Calculated properties

We ran PBEsol on the (111) surface of Co6BSn2 (space group Fm-3m) (12.9 Å film) and found that its electronic DOS in a window of about ±0.2 eV centered on the Fermi energy is 1.191 states/eV per atom, its spin polarisation of the electronic states near the Fermi level is -48.29 % and its highest spin magnetic moment among all atomic sites is 0.866 μ_B.

We ran r²SCAN on tetragonal CdIn5Al2Sb8 (space group P-4) (dopant pair: middle) (remark: doubtful) and found that its pair interaction energy E_int (negative values indicate attraction) is 0.117 eV.

We ran r²SCAN on a C-for-S substitution (site 2 of 2) in monoclinic HfZr3S6 (space group C2/m) (1 of 18 replaced) and found that its unit-cell edge length a is 6.276 angstrom, its b is 10.82 angstrom, its c lattice constant is 6.302 angstrom, its doped-site bond distance d_avg, averaged over the 4 nearest neighbours is 2.215 angstrom and its lattice volume change on a per-atom basis is -0.731 %.

When an As-for-Cu substitution in NiAs-type SnCu (1 of 16 replaced) is calculated with r2SCAN+SOC, the electronic DOS in a window of about ±0.4 eV centered on the Fermi energy is 0.343 states/eV per atom.

We ran HSEsol on tetragonal PdCuSn(001) surface (space group I4/mmm) (6.8 Å slab) (remark: doubtful) and found that its E_vac − E_F is 4.7 eV.

We ran PBEsol on a neutral vacant S site (site 4 of 6) in rhombohedral Zn7S6Te (space group R3m) (42 atoms per supercell, pure elements as reference) and found that its formation energy E_f is 3.8 eV.

When KHg4BiAs2 (space group P4mm) is calculated with WC (remark: doubtful: it relaxed to a cell whose proportions differ from the given one's by over 8%), the theoretical electronic band gap is 0.0 eV.

When Mg4AuZn3 (space group R-3m) is calculated with PBEsol (remark: without LO-TO splitting), the top zone-centre optical mode is 249 cm^-1.

When the neutral N interstitial in tetragonal Mn2Co3Ni3 (space group P4mm) (supercell of 32 atoms) is calculated with r²SCAN, the electronic DOS in a window of about ±0.4 eV centered on the Fermi energy is 0.711 states/eV per atom, the spin polarisation of the electronic states near the Fermi level is -42.92 %, the total spin moment per cell is 55.9 μ_B and the highest spin magnetic moment among all atomic sites is 3.574 μ_B.

We ran HSE06 on tetragonal LaCr2SiGeC (space group P4mm) (remark: doubtful: it includes the strain energy of another functional's geometry) and found that its ΔH_mix relative to LaCr2Si2C (P4/mmm) and LaCr2Ge2C (P4/mmm) is 3.541 meV per atom.

When orthorhombic KSnBr3(100) surface (space group Cmcm) (8.6 Å slab) is calculated with HLE16, the valence band maximum below the vacuum level is 6.5 eV.

When the (110) surface of NbRh2Al3 (space group P4/mmm) (4.2 Å film) is calculated with PBEsol, the surface formation energy is 2.0 J m⁻².

When Fe7Ni (space group I4/mmm) is calculated with PBEsol, the electronic DOS in a window of about ±0.4 eV centered on the Fermi energy is 1.078 states/eV per atom, the spin polarisation of the electronic states near the Fermi level is -5.90 % and the highest spin magnetic moment among all atomic sites is 2.469 μ_B.

We ran HSE06 on tetragonal Mg2AgAlSe4(100) surface (space group I-42m) (14.9 Å slab) and found that its surface formation energy is 0.7 J m⁻².

We ran r²SCAN on trigonal Hf6FeSe2 (space group P31m) and found that its electronic DOS in a window of about ±0.4 eV centered on the Fermi energy is 0.604 states/eV per atom.

When a Zn-for-Ga substitution in trigonal InGeGaTe3 (space group P3m1) (1 of 4 replaced) is calculated with PBEsol+SOC, the electronic DOS in a window of about ±0.4 eV centered on the Fermi energy is 0.374 states/eV per atom.

We ran r²SCAN on Bi substituting for Sn (site 2 of 2) in Sn3Si5 (space group I-42m) (1 in 15) (remark: doubtful) and found that its ΔE_sub is 1.1 eV.

We ran HSE06 on a Bi-for-Te substitution (site 2 of 2) in trigonal Ge6SSe3Te2 (space group P3m1) (1 of 6 replaced) (remark: doubtful: it includes the strain energy of another functional's geometry) and found that its ΔE_sub is 1.1 eV.

We ran PBEsol on neutral Pb on the Se site (next to 4 Pb and 2 Sn) in triclinic Pb5Sn2Se7 (space group P-1) (28 atoms per supercell, pure elements as reference) and found that its formation energy E_f is 2.5 eV.

When neutral Ir on the Mg site (site 1 of 3) in orthorhombic CaMg4Ir (space group Pmma) (24 atoms per supercell, pure elements as reference) is calculated with r2SCAN+rVV10 (remark: doubtful: it includes the strain energy of another functional's geometry), the formation energy E_f is 0.5 eV.

We ran r²SCAN on a Ga-for-Au substitution in tetragonal Pd2Au (space group I4/mmm) (1 of 9 replaced) and found that its electronic DOS in a window of about ±0.4 eV centered on the Fermi energy is 1.022 states/eV per atom.

When a Ga-for-Cd substitution (site 2 of 2) in monoclinic Cd2Zn3Te5 (space group Cm) (1 of 6 replaced) is calculated with PBEsol, the ΔE_sub is 1.0 eV.

When a film with its surfaces parallel to the (110) planes of Sc2ZrZn (ca. 9 Å thick, in the ordered crystal's own setting, outermost Sc sites occupied by Al) is calculated with LDA (remark: doubtful), the electronic DOS in a window of about ±0.2 eV centered on the Fermi energy is 0.716 states/eV per atom.

When a Cl-for-Se substitution (site 2 of 2) in trigonal NbW3S6Se2 (space group P3m1) (1 of 8 replaced) is calculated with r2SCAN+D3(BJ), the unit-cell edge length a is 3.235 angstrom, the c lattice constant is 24.92 angstrom, the doped-site bond distance d_avg, averaged over the 3 nearest neighbours is 2.508 angstrom and the lattice volume change on a per-atom basis is -0.581 %.